DFT results

a-InZnO (In:Zn = 2:1), O atom (bonded to 2 In and 2 Zn; 2.71 Å from the defect) at an O vacancy holding two H (charge 0; as two H on metals; the missing O was bonded to 4 In; nearest metals In at 1.9 Å, In at 2.1 Å, In at 2.4 Å, In at 2.6 Å and In at 3.4 Å)
functional: r²SCAN
remark: such values missed their lab check; a learned potential made the glass; the sign means little, as η is near 1
oxygen-17 quadrupolar coupling C_Q: 3.20 MHz
EFG asymmetry parameter η: 0.94

In-Ga-Zn oxide (amorphous, 1:1:2 metal atomic ratio), O atom (bonded to 2 In and 2 Zn; 3.98 Å from the defect) at interstitial H (charge +1; as a hydroxyl; nearest metals Ga at 2.4 Å, Zn at 2.5 Å, Ga at 2.7 Å, Zn at 2.8 Å and In at 2.9 Å)
functional: HSE06 on r2SCAN geometries
remark: such values missed their lab check; a learned potential made the glass
oxygen-17 quadrupolar coupling C_Q: 2.25 MHz

In-Ga-Zn oxide (amorphous, 3:1:1 metal atomic ratio), O atom (bonded to 3 In and 1 Zn; 3.40 Å from the defect) at an O vacancy holding one H (charge -1; as H on metal; the missing O was bonded to 3 In and 1 Ga; nearest metals Ga at 1.6 Å, In at 1.8 Å, In at 2.3 Å, In at 2.7 Å and In at 3.4 Å)
functional: r²SCAN
remark: such values missed their lab check; a learned potential made the glass; metals trap two of the electrons, and in HSE06 such forms are almost never as stable as charge +1
oxygen-17 quadrupolar coupling C_Q: -3.25 MHz
EFG asymmetry parameter η: 0.84

In-Ga-Zn oxide (amorphous, 5:1:6 metal atomic ratio), O atom (bonded to 4 Zn; 3.61 Å from the defect) at interstitial H (charge -1; as H on metal; nearest metals Zn at 1.7 Å, In at 1.9 Å, Zn at 2.2 Å, Zn at 3.3 Å and Zn at 3.3 Å)
functional: r²SCAN
remark: such values missed their lab check; a learned potential made the glass; usually not the lowest form at this charge; the sign means little, as η is near 1
oxygen-17 quadrupolar coupling C_Q: 1.38 MHz
EFG asymmetry parameter η: 0.92

am-Ga<sub>2</sub>O<sub>3</sub>, O atom (bonded to 3 Ga at 1.83 to 2.01 Å) (the 3rd highest in coupling of 5 such), defect-free, melt-quenched sample 6
functional: r²SCAN
remark: such values missed their lab check; a learned potential made the glass
oxygen-17 quadrupolar coupling C_Q: 5.72 MHz
EFG asymmetry parameter η: 0.14

amorphous In-Ga oxide (In:Ga = 1:5), O atom (bonded to 1 In and 2 Ga at 1.84 to 2.12 Å), defect-free, quenched sample 7
functional: r²SCAN
remark: such values missed their lab check; a learned potential made the glass
oxygen-17 quadrupolar coupling C_Q: 3.57 MHz
EFG asymmetry parameter η: 0.31

a-GaZnO (Ga:Zn = 5:1), O atom (bonded to 2 Ga and 1 Zn; 3.25 Å from the defect) at interstitial H (charge +1; as a hydroxyl; nearest metals Ga at 2.5 Å, Ga at 2.6 Å, Ga at 2.6 Å, Ga at 2.7 Å and Ga at 3.3 Å)
functional: r²SCAN
remark: such values missed their lab check; a learned potential made the glass; includes a lasting rearrangement of the glass
oxygen-17 quadrupolar coupling C_Q: 6.15 MHz
EFG asymmetry parameter η: 0.31

a-GaZnO (Ga:Zn = 1:1), O atom (bonded to 1 Ga and 3 Zn; 3.68 Å from the defect) at an O vacancy (charge +2; the missing O was bonded to 2 Ga and 2 Zn; nearest metals Ga at 1.8 Å, Ga at 2.0 Å, Zn at 2.1 Å, Zn at 2.6 Å and Zn at 3.4 Å)
functional: r²SCAN
remark: such values missed their lab check; a learned potential made the glass
oxygen-17 quadrupolar coupling C_Q: -3.21 MHz
EFG asymmetry parameter η: 0.27

amorphous In-Zn oxide (In:Zn = 1:2), O atom (bonded to 2 In and 2 Zn; 3.68 Å from the defect) at interstitial H (charge -1; as a hydroxyl; nearest metals Zn at 2.2 Å, Zn at 2.4 Å, Zn at 2.5 Å, Zn at 2.5 Å and Zn at 2.6 Å)
functional: r²SCAN
remark: such values missed their lab check; a learned potential made the glass; it may ionize in a larger cell; metals trap two of the electrons, and in HSE06 such forms are almost never as stable as charge +1; includes a lasting rearrangement of the glass
oxygen-17 quadrupolar coupling C_Q: -1.88 MHz
EFG asymmetry parameter η: 0.17

In-Ga-Zn oxide (amorphous, 5:1:3 metal atomic ratio), O atom (bonded to 3 In and 1 Zn at 2.04 to 2.21 Å), defect-free, melt-quenched sample 5
functional: r²SCAN
remark: such values missed their lab check; a learned potential made the glass
oxygen-17 quadrupolar coupling C_Q: 2.13 MHz
EFG asymmetry parameter η: 0.54

In-Ga-Zn oxide (amorphous, 2:1:1 metal atomic ratio), O atom (bonded to 1 In and 2 Ga; to 2 In and 2 Ga without the defect; 2.60 Å from the defect) at an O vacancy holding two H (charge +2; as one H on metal and a hydroxyl; the missing O was bonded to 1 In, 2 Ga and 1 Zn; nearest metals Ga at 1.7 Å, Zn at 2.0 Å, In at 2.2 Å, Ga at 2.9 Å and In at 3.8 Å)
functional: r²SCAN
remark: such values missed their lab check; a learned potential made the glass
oxygen-17 quadrupolar coupling C_Q: -4.37 MHz
EFG asymmetry parameter η: 0.74

amorphous In-Zn oxide (In:Zn = 1:3), O atom (bonded to 5 Zn; 2.97 Å from the defect) at an O vacancy (charge +2; the missing O was bonded to 1 In and 2 Zn; nearest metals Zn at 2.2 Å, In at 2.2 Å, Zn at 2.2 Å, Zn at 2.5 Å and Zn at 2.8 Å)
functional: HSE06 on r2SCAN geometries
remark: such values missed their lab check; a learned potential made the glass
oxygen-17 quadrupolar coupling C_Q: -1.84 MHz

In-Ga-Zn oxide (amorphous, 4:1:1 metal atomic ratio), O atom (bonded to 2 In and 1 Ga; 2.68 Å from the defect) at an O vacancy with one H 4.2 Å away (charge -1; as H on metal; the missing O was bonded to 1 In and 2 Ga; the metals nearest to the vacant site are Zn at 1.7 Å, In at 1.8 Å, In at 2.3 Å, In at 2.4 Å and Ga at 3.5 Å)
functional: LAK on r2SCAN geometries
remark: such values missed their lab check; a learned potential made the glass; metals trap two of the electrons, and in HSE06 such forms are almost never as stable as charge +1
oxygen-17 quadrupolar coupling C_Q: 5.03 MHz

In-Ga-Zn oxide (amorphous, 3:1:2 metal atomic ratio), O atom (bonded to 2 In and 1 Ga; 3.97 Å from the defect) at an O vacancy with one H 2.3 Å away (charge -1; as H on metal; the missing O was bonded to 3 In and 1 Ga; the metals nearest to the vacant site are Ga at 1.8 Å, In at 2.1 Å, In at 2.3 Å, In at 2.7 Å and Zn at 3.0 Å)
functional: HSE06 on r2SCAN geometries
remark: such values missed their lab check; a learned potential made the glass; the structure isn't a minimum in HSE06; it may ionize in a larger cell; metals trap two of the electrons, and in HSE06 such forms are almost never as stable as charge +1
oxygen-17 quadrupolar coupling C_Q: 5.13 MHz

In-Ga-Zn oxide (amorphous, 4:2:3 metal atomic ratio), O atom (bonded to 1 In and 2 Ga; 3.19 Å from the defect) at an O vacancy (charge 0; the missing O was bonded to 2 In and 1 Zn; nearest metals In at 1.8 Å, Zn at 2.0 Å, In at 2.1 Å, In at 3.5 Å and Ga at 3.5 Å)
functional: LAK on r2SCAN geometries
remark: such values missed their lab check; a learned potential made the glass
oxygen-17 quadrupolar coupling C_Q: 4.79 MHz

amorphous In-Ga oxide (In:Ga = 2:1), O atom (bonded to 1 In and 2 Ga; 3.16 Å from the defect) at an O vacancy (charge +2; the missing O was bonded to 2 In and 1 Ga; nearest metals Ga at 2.1 Å, In at 2.3 Å, In at 2.4 Å, In at 3.4 Å and In at 3.6 Å)
functional: LAK on r2SCAN geometries
remark: such values missed their lab check; a learned potential made the glass
oxygen-17 quadrupolar coupling C_Q: 5.68 MHz

In-Ga-Zn oxide (amorphous, 3:2:1 metal atomic ratio), O atom (bonded to 1 In, 1 Ga and 1 Zn at 1.83 to 2.15 Å) (the lower in coupling of 2 such), defect-free, melt-quenched sample 7
functional: HSE06 on r2SCAN geometries
remark: such values missed their lab check; a learned potential made the glass
oxygen-17 quadrupolar coupling C_Q: 4.63 MHz

amorphous In-Zn oxide (In:Zn = 1:5), O atom (bonded to 1 In and 3 Zn; 3.41 Å from the defect) at interstitial H (charge +1; as a hydroxyl; nearest metals Zn at 2.4 Å, Zn at 2.6 Å, Zn at 2.6 Å, Zn at 2.8 Å and Zn at 2.9 Å)
functional: HSE06 on r2SCAN geometries
remark: such values missed their lab check; a learned potential made the glass; includes a lasting rearrangement of the glass
oxygen-17 quadrupolar coupling C_Q: 2.04 MHz

amorphous In-Ga-Zn oxide (In:Ga:Zn = 1:1:4), O atom (bonded to 1 In, 1 Ga and 1 Zn; 3.31 Å from the defect) at an O vacancy holding two H (charge +2; as one H on metal and a hydroxyl; the missing O was bonded to 2 In and 2 Zn; nearest metals In at 1.9 Å, Zn at 2.1 Å, Zn at 2.2 Å, Ga at 3.1 Å and In at 3.2 Å)
functional: LAK on r2SCAN geometries
remark: such values missed their lab check; a learned potential made the glass
oxygen-17 quadrupolar coupling C_Q: 2.33 MHz

a-GaZnO (Ga:Zn = 1:2), O atom (bonded to 1 Ga and 2 Zn; to 1 Ga and 3 Zn without the defect; 3.22 Å from the defect) at an O vacancy holding two H (charge +2; as one H on metal and a hydroxyl; the missing O was bonded to 4 Zn; nearest metals Zn at 1.8 Å, Zn at 1.9 Å, Zn at 2.1 Å, Zn at 2.4 Å and Zn at 3.4 Å)
functional: LAK on r2SCAN geometries
remark: such values missed their lab check; a learned potential made the glass
oxygen-17 quadrupolar coupling C_Q: 4.33 MHz

amorphous Ga-Zn oxide (Ga:Zn = 2:1), O atom (bonded to 2 Ga and 1 Zn; 3.15 Å from the defect) at an O vacancy holding one H (charge +1; as H on metal; the missing O was bonded to 2 Ga and 1 Zn; nearest metals Ga at 1.7 Å, Zn at 1.8 Å, Ga at 3.0 Å, Zn at 3.3 Å and Ga at 3.5 Å)
functional: r²SCAN
remark: such values missed their lab check; a learned potential made the glass
oxygen-17 quadrupolar coupling C_Q: 4.74 MHz
EFG asymmetry parameter η: 0.52

In-Ga-Zn oxide (amorphous, 1:3:2 metal atomic ratio), O atom (bonded to 1 In, 1 Ga and 2 Zn; 2.83 Å from the defect) at an O vacancy (charge 0; the missing O was bonded to 2 Ga and 1 Zn; nearest metals Ga at 1.5 Å, Ga at 1.5 Å, Zn at 2.0 Å, Ga at 2.9 Å and Zn at 3.5 Å)
functional: HSE06 on r2SCAN geometries
remark: such values missed their lab check; a learned potential made the glass
oxygen-17 quadrupolar coupling C_Q: 4.17 MHz

a-InGaO (In:Ga = 1:2), O atom (neighbours Ga at 1.80 Å (which has 4 O), Ga at 1.92 Å (4 O), In at 2.22 Å (6 O); 3.12 Å from the defect) at an O vacancy (charge 0; the missing O was bonded to 3 Ga; nearest metals Ga at 1.5 Å, Ga at 1.6 Å, Ga at 2.6 Å, In at 3.1 Å and Ga at 3.4 Å)
functional: r²SCAN
remark: such values missed their lab check; a learned potential made the glass
oxygen-17 quadrupolar coupling C_Q: -4.46 MHz
EFG asymmetry parameter η: 0.77

InGaZnO<sub>4</sub> quenched into the amorphous state at 270 K ps⁻¹, O atom (bonded to 1 In, 2 Ga and 1 Zn; 3.05 Å from the defect) at an O vacancy with one H 2.7 Å away (charge -1; as H on metal; the missing O was bonded to 1 In, 1 Ga and 1 Zn; the metals nearest to the vacant site are In at 1.3 Å, Ga at 1.6 Å, Zn at 2.7 Å, In at 3.1 Å and Ga at 3.4 Å)
functional: LAK on r2SCAN geometries
remark: such values missed their lab check; a learned potential made the glass; metals trap two of the electrons, and in HSE06 such forms are almost never as stable as charge +1; the sign means little, as η is near 1
oxygen-17 quadrupolar coupling C_Q: -2.31 MHz

am-In<sub>2</sub>O<sub>3</sub>, O atom (bonded to 3 In at 2.03 to 2.24 Å), defect-free, melt-quenched sample 6
functional: HSE06 on r2SCAN geometries
remark: such values missed their lab check; a learned potential made the glass
oxygen-17 quadrupolar coupling C_Q: -5.36 MHz

In-Ga-Zn oxide (amorphous, 1:4:1 metal atomic ratio), O atom (bonded to 1 In and 2 Ga; 3.55 Å from the defect) at interstitial H (charge +1; as a hydroxyl; nearest metals Ga at 2.4 Å, Ga at 2.4 Å, Ga at 2.8 Å, Zn at 2.9 Å and Ga at 3.0 Å)
functional: r²SCAN
remark: such values missed their lab check; a learned potential made the glass
oxygen-17 quadrupolar coupling C_Q: 6.14 MHz
EFG asymmetry parameter η: 0.58

In-Ga-Zn oxide (amorphous, 1:3:6 metal atomic ratio), O atom (bonded to 2 Ga and 1 Zn; 2.42 Å from the defect) at interstitial H (charge -1; as H on metal; nearest metals Ga at 1.6 Å, Ga at 2.0 Å, Ga at 2.9 Å, In at 3.0 Å and Zn at 3.3 Å)
functional: HSE06 on r2SCAN geometries
remark: such values missed their lab check; a learned potential made the glass; usually not the lowest form at this charge
oxygen-17 quadrupolar coupling C_Q: 5.84 MHz

a-GaZnO (Ga:Zn = 1:5), O atom (bonded to 1 Ga and 3 Zn; 3.73 Å from the defect) at interstitial H (charge -1; as a hydroxyl; nearest metals Zn at 2.3 Å, Zn at 2.3 Å, Zn at 2.4 Å, Zn at 2.6 Å and Zn at 2.9 Å)
functional: HSE06 on r2SCAN geometries
remark: such values missed their lab check; a learned potential made the glass; it may ionize in a larger cell; metals trap two of the electrons, and in HSE06 such forms are almost never as stable as charge +1; includes a lasting rearrangement of the glass
oxygen-17 quadrupolar coupling C_Q: 3.17 MHz

In-Ga-Zn oxide (amorphous, 2:1:2 metal atomic ratio), O atom (bonded to 1 In and 2 Zn; 3.88 Å from the defect) at an O vacancy holding two H (charge 0; as two H on metals; the missing O was bonded to 2 In and 1 Zn; nearest metals Zn at 2.0 Å, In at 2.1 Å, Zn at 2.9 Å, In at 3.1 Å and Zn at 3.4 Å)
functional: LAK on r2SCAN geometries
remark: such values missed their lab check; a learned potential made the glass; includes a lasting rearrangement of the glass
oxygen-17 quadrupolar coupling C_Q: 4.34 MHz

In-Ga-Zn oxide (amorphous, 2:3:1 metal atomic ratio), O atom (bonded to 1 In and 1 Ga at 1.79 to 2.01 Å), defect-free, melt-quenched sample 6
functional: r²SCAN
remark: such values missed their lab check; a learned potential made the glass
oxygen-17 quadrupolar coupling C_Q: -6.37 MHz
EFG asymmetry parameter η: 0.68

In-Ga-Zn oxide (amorphous, 1:2:1 metal atomic ratio), O atom (bonded to 2 Ga and 1 Zn; 3.49 Å from the defect) at interstitial H (charge -1; as a hydroxyl; nearest metals Zn at 2.3 Å, Zn at 2.4 Å, Ga at 2.6 Å, Zn at 2.8 Å and Ga at 3.1 Å)
functional: HSE06 on r2SCAN geometries
remark: such values missed their lab check; a learned potential made the glass; metals trap two of the electrons, and in HSE06 such forms are almost never as stable as charge +1
oxygen-17 quadrupolar coupling C_Q: 4.26 MHz

a-InGaO (In:Ga = 1:1), O atom (neighbours Ga at 2.01 Å (which has 4 O), In at 2.17 Å (5 O), In at 2.19 Å (6 O), In at 2.22 Å (5 O); 1.63 Å from the defect) at an O vacancy (charge +2; the missing O was bonded to 4 In; nearest metals In at 2.1 Å, In at 2.2 Å, In at 2.2 Å, In at 2.2 Å and Ga at 3.4 Å)
functional: LAK on r2SCAN geometries
remark: such values missed their lab check; a learned potential made the glass
oxygen-17 quadrupolar coupling C_Q: 2.07 MHz
EFG asymmetry parameter η: 0.30